DFT results

| formula | case | method | remark | D(0 K) [eV] |
|---|---|---|---|---|
| the gas-phase dissociation BaI2⁺ (rearranged) → BaI⁺ + I | - | ωB97M-V//ωB97X-D3(BJ) | not checked against measurements | 0.94 |
| gas-phase I-loss channel [C2F5I]⁺ → [C2F5]⁺ + I | parent molecule: pentafluoroiodoethane | ωB97M-V//ωB97X-D3(BJ) | not checked against measurements | 1.20 |
| dissociation of AlF3(CO)⁻ into AlF2(CO) and F⁻ in the gas phase | - | ωB97M-V//ωB97X-D3(BJ) | not checked against measurements | 4.81 |
| gas-phase dissociation InMeI2⁻ → InI2 + CH3⁻ | - | ωB97M-V//ωB97X-D3(BJ) | not checked against measurements | 4.25 |
| the gas-phase dissociation Ni(allyl)2⁻ → Ni(allyl) + allyl⁻ | - | ωB97M-V//ωB97X-D3(BJ) | not checked against measurements | 2.82 |
| formation of the F⁺ fragment ion from gaseous MoF5⁺ by neutral loss of MoF4 | - | ωB97M-V//ωB97X-D3(BJ) | not checked against measurements | 11.15 |
| gas-phase dissociation ScCl2(SMe)⁻ → ScCl2⁻ + SMe | - | ωB97M-V//ωB97X-D3(BJ) | not checked against measurements | 3.69 |
| formation of the CF3⁻ fragment ion from gas-phase B(CF3)Cl2⁻ by neutral loss of BCl2 | - | ωB97M-V//ωB97X-D3(BJ) | not checked against measurements | 3.58 |
| the gas-phase dissociation SnMeBr3⁻ → SnMeBr2⁻ + Br | - | ωB97M-V//ωB97X-D3(BJ) | not checked against measurements | 1.90 |
| the gas-phase dissociation BClBr⁻ → BBr + Cl⁻ | - | ωB97M-V//ωB97X-D3(BJ) | not checked against measurements | 1.47 |
| gas-phase dissociation WCp(CO)(NO)⁺ → WCp(NO) + CO⁺ | - | ωB97M-V//ωB97X-D3(BJ) | not checked against measurements; the double hybrid and the other functionals disagree; a ground state's spin is unsure; spin-contaminated | 9.51 |
| formation of the F⁺ fragment ion from gaseous MoFCl4⁺ by neutral loss of MoCl4 | - | ωB97M-V//ωB97X-D3(BJ) | not checked against measurements | 11.09 |
| gas-phase dissociation GePhCl3⁺ → GeCl3⁺ + Ph | - | ωB97M-V//ωB97X-D3(BJ) | not checked against measurements | 2.80 |
| dissociation of ReO3F⁻ into ReO3 and F⁻ in the gas phase | - | ωB97M-V//ωB97X-D3(BJ) | not checked against measurements | 3.95 |
| the gas-phase dissociation CoEt(CO)3⁻ (rearranged) → Co(CO)3 + C2H5⁻ | - | ωB97M-V//ωB97X-D3(BJ) | not checked against measurements; the double hybrid and the other functionals disagree | 3.14 |
| the gas-phase dissociation ZrCl4(NH3)⁻ → ZrCl3(NH3)⁻ + Cl | - | ωB97M-V//ωB97X-D3(BJ) | not checked against measurements | 5.16 |
| formation of the Cl⁺ fragment ion from gaseous TaCl4Br⁺ by neutral loss of TaCl3Br | - | ωB97M-V//ωB97X-D3(BJ) | not checked against measurements | 6.69 |
| the gas-phase dissociation Ru(allyl)(CO)⁻ → Ru(CO)⁻ + allyl | - | ωB97M-V//ωB97X-D3(BJ) | not checked against measurements; unsure, as CCSD(T) disagrees; a ground state's spin is unsure | 2.76 |
| gas-phase dissociation Cu(nacnac)(NH3)⁺ → Cu(nacnac)⁺ + NH3 | nacnac: N,N'-dimethyl-2,4-pentanediiminato | ωB97M-V//ωB97X-D3(BJ) | not checked against measurements | 1.42 |
| gas-phase O-loss channel [CrOBr2]⁺ → [CrBr2]⁺ + O | - | ωB97M-V//ωB97X-D3(BJ) | not checked against measurements; unsure, as CCSD(T) disagrees; spin-contaminated | 3.56 |
| the gas-phase dissociation WF5(NHMe)⁺ → WF4(NHMe) + F⁺ | - | ωB97M-V//ωB97X-D3(BJ) | not checked against measurements; the ion is at best metastable | 12.14 |
| gas-phase dissociation HfCp2⁺ → HfCp + Cp⁺ | - | ωB97M-V//ωB97X-D3(BJ) | not checked against measurements | 7.60 |
| the gas-phase dissociation BH(NHMe)2⁺ → BH(NHMe) + NHMe⁺ (rearranged) | - | ωB97M-V//ωB97X-D3(BJ) | not checked against measurements | 2.97 |
| dissociation of TeO2Br2⁻ into TeOBr2 and O⁻ in the gas phase | - | ωB97M-V//ωB97X-D3(BJ) | not checked against measurements | 4.25 |
| dissociation of AlHCl2⁻ into AlHCl and Cl⁻ in the gas phase | - | ωB97M-V//ωB97X-D3(BJ) | not checked against measurements | 2.35 |
| the gas-phase dissociation SiH2(nPr)⁻ → SiH2 + nPr⁻ | - | ωB97M-V//ωB97X-D3(BJ) | not checked against measurements | 3.86 |
| loss of neutral NCO from gas-phase In(NCO)⁻ to give In⁻ | - | ωB97M-V//ωB97X-D3(BJ) | not checked against measurements; an atom's spin-orbit lowering may be too small | 4.51 |
| the gas-phase dissociation OF⁻ → O⁻ + F | - | ωB97M-V//ωB97X-D3(BJ) | not checked against measurements | 3.01 |
| dissociation of SiH(NSi2H6)⁻ into Si(NSi2H6) and H⁻ in the gas phase | - | ωB97M-V//ωB97X-D3(BJ) | not checked against measurements | 3.20 |
| the gas-phase dissociation Si(SiH3)F⁺ → Si(SiH3)⁺ + F | - | ωB97M-V//ωB97X-D3(BJ) | not checked against measurements | 5.33 |
| the gas-phase dissociation ZrCp2Cl2⁻ → ZrCpCl2⁻ + Cp | - | ωB97M-V//ωB97X-D3(BJ) | not checked against measurements; a ground state's spin is unsure | 3.80 |
| AlCl(NH2)⁻(g) → AlCl⁻(g) + NH2(g) | - | ωB97M-V//ωB97X-D3(BJ) | not checked against measurements | 4.08 |